DFT results

r2SCAN+D3(BJ) run on P₂S₄Zr₅ (R3̄m) finished: near-Fermi-level density of states (DOS, window half-width ≈ 0.4 eV) = 0.345 states/eV per atom
r2SCAN meta-GGA run on B₂Ru (Pmmn), ruthenium-site zinc (ZnRu), 1 in 8 finished: near-Fermi-level density of states (DOS, window half-width ≈ 0.4 eV) = 0.245 states/eV per atom
DFT-LDA run on AlCuLaSi₂ (I4̄m2), neutral aluminum-site vacancy (VAl), 25-atom cell finished: near-Fermi-level density of states (DOS, window half-width ≈ 0.4 eV) = 0.412 states/eV per atom
HISS run on IrPtSi (F4̄3m), neutral platinum-site vacancy (VPt), 48-atom cell finished: near-Fermi-level density of states (DOS, window half-width ≈ 0.4 eV) = 0.255 states/eV per atom
GGA-PBEsol run on monoclinic C₅Nb₆ finished: near-Fermi-level density of states (DOS, window half-width ≈ 0.4 eV) = 0.343 states/eV per atom
OFR2 run on CuMoPt₂ (P4/mmm) finished: near-Fermi-level density of states (DOS, window half-width ≈ 0.4 eV) = 0.607 states/eV per atom
vdW-DF-C09 run on F₆NbZn (R3̄) (remark: doubtful: the average over energy may be far from the value at the Fermi level itself, and can even change the other way) finished: near-Fermi-level density of states (DOS, window half-width ≈ 0.4 eV) = 0.981 states/eV per atom
DFT-LDA run on Ag₄BaMg₆ (P6̄m2) finished: near-Fermi-level density of states (DOS, window half-width ≈ 0.4 eV) = 0.534 states/eV per atom
N12 run on Ga₄Ir₃Pt (P4/mmm) finished: near-Fermi-level density of states (DOS, window half-width ≈ 0.4 eV) = 0.263 states/eV per atom
GGA-PBEsol run on AlAu (Pnma), gold-site gallium (GaAu), 6.25% Ga (remark: doubtful: the cells may differ in a second way, such as a distortion that only some of them made, so their differences needn't come from the stated change) finished: near-Fermi-level density of states (DOS, window half-width ≈ 0.4 eV) = 0.221 states/eV per atom
GGA-PBEsol run on CuSnZr (P6̄m2) finished: near-Fermi-level density of states (DOS, window half-width ≈ 0.4 eV) = 0.444 states/eV per atom
GGA-PBEsol run on Cu₇Si (Fm3̄m), silicon-site gallium (GaSi), 1 in 4 finished: near-Fermi-level density of states (DOS, window half-width ≈ 0.4 eV) = 0.291 states/eV per atom
r2SCAN meta-GGA run on Al₅S₈ (F4̄3m), sulfur-site carbon (CS) (3-fold site), 1 in 32 finished: near-Fermi-level density of states (DOS, window half-width ≈ 0.4 eV) = 0.000 states/eV per atom
HSE06 hybrid DFT run on AgPd₅Si (P4/mmm), silver-site magnesium (MgAg), 1 in 4 finished: near-Fermi-level density of states (DOS, window half-width ≈ 0.4 eV) = 0.278 states/eV per atom
SOGGA11 run on B2 CuPd finished: near-Fermi-level density of states (DOS, window half-width ≈ 0.4 eV) = 1.188 states/eV per atom
r2SCAN+D3(BJ)-ATM run on Hf₃S₇TeZr (P3m1), zirconium-site tantalum (TaZr), 1 in 4 finished: near-Fermi-level density of states (DOS, window half-width ≈ 0.4 eV) = 0.214 states/eV per atom